Simulation summary

clean Si(100)-p(2×2) with buckled dimers, band of the rock of CH3 bonded to C (mixed with the C-C stretch of CH3 bonded to C; rock of CH3 bonded to N; the 4th highest in wavenumber of 4 such; 2 modes per cell) at the reacting site after the step Hf(NEtMe)4 → Hf(NEtMe)3* + NEtMe*, 1.2 nm² surface cell
functional: rev-vdW-DF2
remark: not checked against measurements; the product may have lower forms
IR band intensity per simulation cell (electric field along the surface normal): 18 km/mol

α-cristobalite SiO2(101) slab bearing 4.9 single silanols (≡Si-OH) per square nanometer of surface, band of the O-H stretch of hydrogen-bonded OH bonded to Si (one mode per cell) at the reacting site after the step O-H* + Ru(EtCp)(dmpd) → O-Ru(EtCp)* + Hdmpd (dmpd = 2,4-dimethylpentadienyl), 1.6 nm² surface cell
functional: r²SCAN+rVV10
remark: not checked against measurements; the product may have lower forms
IR band intensity per simulation cell (electric field along the surface normal): 20 km/mol